First-principles data

formula	system	method	remark	O K-edge XANES onset energy at σ = 0.25 Mb [eV]	center of mass of the O K-edge XAS spectrum between 528 and 548 eV [eV]	photon energy of the 1st of 2 absorption maxima at the oxygen K edge [eV]	photon energy of O K-edge absorption peak 2 of 2 [eV]
InGaZnO<sub>4</sub> (amorphous, quench rate = 270 K/ps)	O atom (neighbours Ga at 1.93 Å (which has 5 O), Zn at 2.04 Å (4 O), In at 2.19 Å (6 O), In at 2.22 Å (6 O)), pristine structure from quench run 4, 1 eV line broadening, absolute energy scale set by the measured peak of ZnO	LAK with a full core hole on r2SCAN geometries	such values missed their lab check; a learned potential made the glass	532.19	538.39	533.9	539.4